Computed values

HSE06 hybrid DFT run on HfMoSn2S8 (C2/m, #12) finished: average DOS within approximately ±0.4 eV of the Fermi level = 0.221 states/eV per atom